First-principles data

clean tantalum (110) surface, ordered monolayer of the phosphonic acid C6H7O3P (R-PO(OH)2 → RPO3* + H2, R = phenyl), coverage 3.72 molecules nm⁻², 2 per surface cell by optB88-vdW on rev-vdW-DF2 geometries (remark: this kind of calculation missed its lab check; such changes were mostly too negative; noisy by about 0.05 eV) -> work function difference (coated minus uncoated) -2.70 eV
pristine AlN(10-10), ordered monolayer of the sulfonic acid C10H5F17O3S (R-SO3H → RSO3* + H*, R = 1H,1H,2H,2H-perfluorodecyl, H* on a surface anion), coverage 2.59 molecules nm⁻², 2 per surface cell by optB88-vdW on rev-vdW-DF2 geometries (remark: this kind of calculation missed its lab check; such changes were mostly too negative) -> work function change upon coating (vacuum level shift, no band bending) 0.23 eV
adsorbate-free rutile-type SnO2(110), ordered monolayer of the carboxylic acid C12H22O2 (R-COOH → RCOO* + H*, R = undec-10-enyl, H* on a surface anion), coverage 3.11 molecules nm⁻², 2 per surface cell by rev-vdW-DF2 (remark: this kind of calculation missed its lab check; sensitive to the slab's thickness; such changes were mostly too negative) -> work function change upon coating (vacuum level shift, no band bending) -1.67 eV
bare MgO(100), ordered monolayer of the carboxylic acid C7H6O2 (R-COOH → RCOO* + H*, R = phenyl, H* on a surface anion), 4.55 molecules per nm², 2 per cell by BEEF-vdW on rev-vdW-DF2 geometries (remark: this kind of calculation missed its lab check; such changes were mostly too negative) -> work function change upon coating (vacuum level shift, no band bending) 0.50 eV
pristine (010) surface of β-Ga2O3, ordered monolayer of the sulfonic acid C18H38O3S (R-SO3H → RSO3* + H*, R = octadecyl, H* on a surface anion), coverage 1.46 molecules nm⁻², 1 per surface cell by rev-vdW-DF2 (remark: this kind of calculation missed its lab check; such changes were mostly too negative) -> work function change upon coating (vacuum level shift, no band bending) -0.71 eV
bare Ag(111), ordered monolayer of the amine C18H39N (R-NH2 → RNH2*, R = octadecyl), 4.63 molecules per nm², 1 per cell by BEEF-vdW on rev-vdW-DF2 geometries (remark: this kind of calculation missed its lab check; such changes were mostly too negative) -> work function difference (coated minus uncoated) -2.34 eV
HfO2(001) (monoclinic), hydroxylated, 7.6 bridging OH·nm⁻², ordered monolayer of the silanetriol C12H28O3Si (O-H* + R-Si(OH)3 → O-Si(OH)2R* + H2O, R = dodecyl), coverage 3.79 molecules nm⁻², 1 per surface cell by rev-vdW-DF2 (remark: this kind of calculation missed its lab check; such changes were mostly too negative; the silanes aren't cross-linked) -> work function change upon coating (vacuum level shift, no band bending) -0.54 eV
pristine GaN(10-10), ordered monolayer of the phosphonic acid C18H39O3P (R-PO(OH)2 → RPO3H* + H*, R = octadecyl, H* on a surface anion), coverage 4.06 molecules nm⁻², 2 per surface cell by rev-vdW-DF2 (remark: this kind of calculation missed its lab check; such changes were mostly too negative; protons moved, so the layer isn't quite the equation's product) -> work function change upon coating (vacuum level shift, no band bending) 0.26 eV